Q: What does HSE06 on r2SCAN geometries give for an O vacancy holding one H (charge 0; as H on metal; the missing O was bonded to 2 In, 1 Ga and 1 Zn; nearest metals Zn at 1.6 Å, In at 2.1 Å, In at 2.7 Å, Ga at 3.2 Å and Zn at 3.5 Å) in low-density amorphous InGaZnO₄ (5.53 g/cm³) (remark: not checked against measurements; a learned potential made the glass; this form is never the stable one in HSE06)?
A: The standard deviation of the complete electron paramagnetic resonance line shape from hyperfine coupling to indium, gallium and hydrogen nuclei is 541.1 mT, the residual In, Ga and H hyperfine-induced ESR width without the dominant nucleus (SD of the full spectrum about its centre) is 29.8 mT and the participation ratio P of the spin distribution (~170-atom cell, whole cell = 1) is 0.031.

Q: What does PBE0-D3(BJ)//ωB97X-D3(BJ) give for the gas-phase protolysis Rh(C2H4)2(acac) + HCl → Rh(C2H4)2Cl + Hacac (Hacac: acetylacetone (enol), acac: acetylacetonate) (remark: the same calculation in ωB97M-V missed its lab check on activation energies; the saddle lies below the separated products)?
A: The activation enthalpy at 298 K relative to the separated reactants on the singlet surface is 15.9 kJ mol⁻¹.

Task: estimate the RPBE result for dangling bond on a silicon atom with two Si and one O nearest neighbors, in the vicinity of the interface of the Si(001)/SiO₂/HfO₂ stack (0.5 Å into the Si from interface 4, the lower (001) face of Si against SiO2, total charge 0, reaction: Si-H + NH3 → Si-NH2 + H2) (remark: one path at one site in one model; not checked against measurements).
Answer: E_TS − E_IS 2.50 eV

Q: What does optB88-vdW//rev-vdW-DF2 give for the surface reaction RhCl(PF₃)₂(ads) + AlI₃(ads) → Rh(PF₃)₂(ads) + AlClI₃(ads) on Al/Rh-terminated RhAl(110) (remark: the same calculation in rev-vdW-DF2 missed its lab check; only an estimate, as no saddle converged; further bonds break past the saddle)?
A: The activation energy relative to the separately adsorbed reactants is 0.30 eV.

Q: What does DFT-HSE06 give for the (As_Si + Fᵢ) complex in alpha-quartz silicon(IV) oxide (charge +1, spin 1/2, about C1 symmetry, nucleus: O with 2 Si at 1.65 Å, 1.93 Å from the atom with the most spin)?
A: The N_p↑ − N_p↓ in the atom's PAW sphere is 0.346 electrons.

Task: estimate the HSE06 on r2SCAN+rVV10 geometries result for tetragonal PbTiO₃ with Nb replacing Ti at the 180° domain wall on (100) (with a and b clamped to SrTiO3, charge +1, defect at (0.5, 0.5, 0.5) of the non-polar parent's cell, one defect per 65 Å² of wall, wall moving held flat) (remark: not checked against measurements; uncorrected for its images' field, which can attract the wall; may not be converged with the cell's length).
Answer: E_b (wall step through the defect, easier direction) 0.404 eV, barrier to the wall stepping through the defect in the less favorable direction 0.405 eV, overall energy barrier for the domain wall to pass the defect, easier direction 0.435 eV and overall energy barrier for the domain wall to pass the defect, harder direction 0.436 eV

Q: What does rev-vdW-DF2//r2SCAN+rVV10 give for the etch step *PtF3 + *F → PtF4(g) (the Pt is an adatom, and takes F from the terrace) on Pt(111) with a terrace F coverage of 0.9 nm⁻² (1.07 nm² cell) (remark: not checked against measurements; its electronic state is in doubt; the open-shell product is less sure)?
A: The overall reaction energy to the desorbed products is 2.56 eV and the E_des of the gaseous product is 2.62 eV.

Task: estimate the DFT-r2SCAN result for the (V_O + Hᵢ) complex in c-diindium trioxide (net spin 1 μB at charge +2 and 0 μB at charge +1, in a metastable form at charge +2) (remark: one charge is never the lowest (negative U); the pair isn't bound at some charges).
Answer: generalized coordinate change ΔQ, charge states +2/+1 5.00 amu^½ Å and largest atomic displacement between the +2 and +1 charge states 1.70 Å

Task: estimate the PBEsol on r2SCAN+rVV10 geometries result for a wurtzite ZnO(0001) capacitor with short-circuited Au(111) electrodes (8 cation planes thick, fcc Au strained to fit the film, abrupt single-domain model) (remark: the same calculation in r2SCAN+rVV10 missed its lab check; an electrode reconstructed; carriers spilled into the film in r2SCAN+rVV10, so barriers and fields reflect a pinned band edge, not the interface; includes any change in the interface's bonding).
Answer: electron barrier with polarization pointing away from the electrode minus that with it pointing toward the electrode 0.45 eV

Task: estimate the LAK on r2SCAN geometries result for In2O3 (Ia-3) with Ta on 3.12% of the In sites (9.5×10²⁰ cm⁻³) (periodic array of neutral dopants, site beside 6 O, at the undoped r2SCAN lattice, site symmetry 2, no spin-orbit coupling) (remark: not checked against measurements; another form is close in energy, and other methods may prefer it).
Answer: number of free electrons donated by each dopant atom 2

Q: What does ωB97M-V/C-PCM//B3LYP-D4 give for the aqueous reaction NH3 + Si(OH)3(NHSiH3) → SiH3(NH2) + Si(OH)3(NH2) (undissociated molecules at 1 mol/L in pure water, no explicit solvent) (remark: checked against only a few measurements)?
A: The change in Gibbs energy on reaction at 25 °C is 8.5 kJ mol⁻¹.

Task: estimate the transition-state theory on ωB97M-V//r2SCAN+rVV10 result for tricarbonyl(trimethylenemethane)ruthenium adsorbed on monoclinic ZrO₂(1̄11), hydroxylated (4.5 bridging OH per nm²) (1.33 nm² cell) (remark: not checked against measurements).
Answer: Arrhenius E_a for molecular desorption at 250 °C 0.71 eV, decadic logarithm of the molecular desorption rate constant in s⁻¹ at 150 °C 8.9, decadic logarithm of the molecular desorption rate constant in s⁻¹ at 250 °C 10.6, decadic logarithm of the molecular desorption rate constant in s⁻¹ at 350 °C 11.7 and decadic logarithm of the molecular desorption rate constant in s⁻¹ at 450 °C 12.4

Task: estimate the harmonic transition-state theory on rev-vdW-DF2 result for HCN(a) → CN(a) + H(a) on TiN(100)-N/Ti (remark: this method missed its lab check on barriers).
Answer: log10 of the forward rate constant in s⁻¹ at 200 °C 6.9, log10 of the forward rate constant in s⁻¹ at 300 °C 8.2, log10 of the forward rate constant in s⁻¹ at 400 °C 9.1, log10 of the reverse rate coefficient in s⁻¹ per surface site at 300 °C, for unit coverages of the reacting species 6.7 and base-10 logarithm of the reactive sticking coefficient at 300 °C -2.9

Q: What does PBEsol (partly with r2SCAN force constants) + T-matrix and Boltzmann transport give for W_C in zinc blende carborundum (charge +2, W relaxed off the site, no free-carrier scattering, 1e20 defects/cm³) (remark: the same calculation in r2SCAN missed its lab check on dopants that give free carriers; from a small supercell, whose images affect the defect strongly)?
A: The mean inverse phonon lifetime at 2 THz from the defect mass difference alone is 4.8 ns⁻¹, the mean inverse phonon lifetime at 3 THz from the defect mass difference alone is 72 ns⁻¹, the mean inverse phonon lifetime at 4 THz from the defect mass difference alone is 790 ns⁻¹, the mean inverse phonon lifetime at 6 THz from the defect mass difference alone is 110 ns⁻¹, the mean inverse phonon lifetime at 8 THz from the defect mass difference alone is 66 ns⁻¹ and the mean inverse phonon lifetime at 12 THz from the defect mass difference alone is 94 ns⁻¹.

Q: What does PBE0-D3(BJ) on r2SCAN+rVV10 geometries give for one H2 molecule in a-GeS₂ (remark: not checked against measurements; a learned potential made the glass)?
A: The solution energy E_sol at the lowest-energy site (gas-phase reference, negative = bound, median over 5 simulation cells) is -0.14 eV.

Q: What does DFT-HSE06 give for interstitial H near the interface of pseudomorphic Si on Si0.75Ge0.25(001) (8.2 Å into the Si0.75Ge0.25 from interface 1, bonded to 2 Si at charge +1, bonded to 1 Si at charge -1, Fermi level at the VBM of Si0.75Ge0.25, against H2 molecules) (remark: one site in one model; not checked against measurements)?
A: The formation energy (q = +1) is 1.00 eV, the formation energy (q = 0) is 1.76 eV and the formation energy (q = -1) is 2.05 eV.